First-principles data

Formula & Space group & System & Theory & Remark & Result \\
\hline
magnesium aluminum oxide spinel & Fd$\bar{3}$m & C$_\text{Al}$ & DFT-HSE06 & - & nearest-neighbour distance d$_{NN}$ of C (neighbour: O), charge +1 1.27 Å; carbon displacement from the lattice site in the +1 charge state 1.06 Å; nearest-neighbour distance d$_{NN}$ of C (neighbour: O), charge 0 1.38 Å; carbon displacement from the lattice site in the 0 charge state 0.71 Å; nearest-neighbour distance d$_{NN}$ of C (neighbour: O), charge -1 1.29 Å; carbon displacement from the lattice site in the -1 charge state 1.45 Å \\
rhombohedral LaAlO3 & R-3c & C on Al's site & DFT-r2SCAN & - & nearest-neighbour distance d$_{NN}$ of C (neighbour: O), charge +1 1.29 Å; carbon displacement from the lattice site in the +1 charge state 0.94 Å; nearest-neighbour distance d$_{NN}$ of C (neighbour: O), charge 0 1.39 Å; carbon displacement from the lattice site in the 0 charge state 0.75 Å; nearest-neighbour distance d$_{NN}$ of C (neighbour: O), charge -1 1.31 Å; carbon displacement from the lattice site in the -1 charge state 1.53 Å \\
cubic strontium titanium oxide & Pm$\bar{3}$m & C$_\text{Sr}$ & DD-RSH-CAM & - & nearest-neighbour distance d$_{NN}$ of C (neighbour: O), charge +2 1.26 Å; carbon displacement from the lattice site in the +2 charge state 1.72 Å; nearest-neighbour distance d$_{NN}$ of C (neighbour: O), charge 0 1.33 Å; carbon displacement from the lattice site in the 0 charge state 1.21 Å \\
α-quartz germanium oxide & P3$_{1}$21 & C$_\text{Ge}$ & DFT-r2SCAN & - & nearest-neighbour distance d$_{NN}$ of C (neighbour: O), charge 0 1.39 Å; carbon displacement from the lattice site in the 0 charge state 0.12 Å \\
C-type scandium(III) oxide & - & C$_\text{O}$ & DD-RSH-CAM & this charge state isn't settled & nearest-neighbour distance d$_{NN}$ of C (neighbour: O), charge +4 1.28 Å; carbon displacement from the lattice site in the +4 charge state 2.04 Å; nearest-neighbour distance d$_{NN}$ of C (neighbour: O), charge +2 1.33 Å; carbon displacement from the lattice site in the +2 charge state 0.96 Å; nearest-neighbour distance d$_{NN}$ of C (neighbour: O), charge +1 1.44 Å; carbon displacement from the lattice site in the +1 charge state 0.79 Å \\
ferroelectric LN & - & C$_\text{O}$ & DFT-r2SCAN & - & nearest-neighbour distance d$_{NN}$ of C (neighbour: O), charge +4 1.29 Å; carbon displacement from the lattice site in the +4 charge state 1.70 Å; nearest-neighbour distance d$_{NN}$ of C (neighbour: Nb), charge -2 1.89 Å; carbon displacement from the lattice site in the -2 charge state 0.08 Å \\
hexagonal lanthanum(III) oxide & - & C$_\text{O}$, Wyckoff 1a site, coordinated by 6 La and 6 O, mean neighbour distance 2.94 Å & DFT-HSE06 & - & nearest-neighbour distance d$_{NN}$ of C (neighbour: O), charge +1 1.43 Å; carbon displacement from the lattice site in the +1 charge state 0.18 Å; nearest-neighbour distance d$_{NN}$ of C (neighbour: La), charge -1 2.73 Å; carbon displacement from the lattice site in the -1 charge state 0.00 Å; nearest-neighbour distance d$_{NN}$ of C (neighbour: La), charge -2 2.67 Å; carbon displacement from the lattice site in the -2 charge state 0.00 Å \\
HfZrO$_{4}$ (hafnium zirconate) & P2$_{1}$ & C$_\text{O}$, ordered alloy, 2a site coordinated by 2 Zr, 2 Hf and 4 O at an average distance of 2.38 Å & DD-RSH-CAM & this charge state isn't settled & nearest-neighbour distance d$_{NN}$ of C (neighbour: O), charge +1 1.42 Å; carbon displacement from the lattice site in the +1 charge state 0.45 Å; nearest-neighbour distance d$_{NN}$ of C (neighbour: Zr), charge -2 2.07 Å; carbon displacement from the lattice site in the -2 charge state 0.06 Å \\
α-stannous oxide & P4/nmm & C$_\text{i}$ & DFT-HSE06 & this charge state isn't settled & nearest-neighbour distance d$_{NN}$ of C (neighbour: O), charge +2 1.28 Å; nearest-neighbour distance d$_{NN}$ of C (neighbour: Sn), charge -2 2.04 Å \\
anatase (titania) & - & C$_\text{O}$ & DFT-HSE06 & this charge state isn't settled & nearest-neighbour distance d$_{NN}$ of C (neighbour: O), charge +6 1.26 Å; carbon displacement from the lattice site in the +6 charge state 2.31 Å; nearest-neighbour distance d$_{NN}$ of C (neighbour: Ti), charge -2 1.88 Å; carbon displacement from the lattice site in the -2 charge state 0.07 Å \\
rutile SnO2 & P42/mnm & C on Sn's site & DFT-r2SCAN & - & nearest-neighbour distance d$_{NN}$ of C (neighbour: O), charge +1 1.30 Å; carbon displacement from the lattice site in the +1 charge state 1.20 Å; nearest-neighbour distance d$_{NN}$ of C (neighbour: O), charge 0 1.30 Å; carbon displacement from the lattice site in the 0 charge state 1.20 Å \\
Pb$_{2}$ZrTiO$_{6}$ (lead zirconate titanate 50/50) & R3m & C$_\text{Pb}$, Wyckoff 3a site, 9-fold coordinated by O, mean neighbour distance 2.77 Å & DFT-HSE06 & this charge state isn't settled & nearest-neighbour distance d$_{NN}$ of C (neighbour: O), charge +2 1.27 Å; carbon displacement from the lattice site in the +2 charge state 1.58 Å; nearest-neighbour distance d$_{NN}$ of C (neighbour: O), charge 0 1.29 Å; carbon displacement from the lattice site in the 0 charge state 1.63 Å; nearest-neighbour distance d$_{NN}$ of C (neighbour: O), charge -4 1.45 Å; carbon displacement from the lattice site in the -4 charge state 2.34 Å \\
Cu2O & Pn-3m & C on O's site & DD-RSH-CAM & this charge state isn't settled & nearest-neighbour distance d$_{NN}$ of C (neighbour: O), charge +1 1.25 Å; carbon displacement from the lattice site in the +1 charge state 0.32 Å; nearest-neighbour distance d$_{NN}$ of C (neighbour: Cu), charge 0 1.82 Å; carbon displacement from the lattice site in the 0 charge state 0.33 Å; nearest-neighbour distance d$_{NN}$ of C (neighbour: Cu), charge -1 1.85 Å; carbon displacement from the lattice site in the -1 charge state 0.62 Å \\
bixbyite In2O3 & Ia-3 & C on O's site & DFT-r2SCAN & this charge state isn't settled & nearest-neighbour distance d$_{NN}$ of C (neighbour: O), charge +3 1.37 Å; carbon displacement from the lattice site in the +3 charge state 1.49 Å; nearest-neighbour distance d$_{NN}$ of C (neighbour: In), charge -1 2.12 Å; carbon displacement from the lattice site in the -1 charge state 0.12 Å \\
B-Nb2O5 & C2/c & C on O's site, on the 8f site with 2 Nb neighbours at a mean 1.94 Å & DD-RSH-CAM & this charge state isn't settled & nearest-neighbour distance d$_{NN}$ of C (neighbour: O), charge +6 1.24 Å; carbon displacement from the lattice site in the +6 charge state 1.96 Å; nearest-neighbour distance d$_{NN}$ of C (neighbour: O), charge +4 1.25 Å; carbon displacement from the lattice site in the +4 charge state 1.64 Å; nearest-neighbour distance d$_{NN}$ of C (neighbour: O), charge +1 1.24 Å; carbon displacement from the lattice site in the +1 charge state 0.97 Å \\
ferroelectric orthorhombic hafnium dioxide & - & C$_\text{O}$, Wyckoff 4a site, coordinated by 4 Hf and 3 O, mean neighbour distance 2.33 Å & DD-RSH-CAM & this charge state isn't settled & nearest-neighbour distance d$_{NN}$ of C (neighbour: O), charge +1 1.43 Å; carbon displacement from the lattice site in the +1 charge state 0.45 Å; nearest-neighbour distance d$_{NN}$ of C (neighbour: Hf), charge -1 2.13 Å; carbon displacement from the lattice site in the -1 charge state 0.11 Å; nearest-neighbour distance d$_{NN}$ of C (neighbour: Hf), charge -2 2.08 Å; carbon displacement from the lattice site in the -2 charge state 0.06 Å \\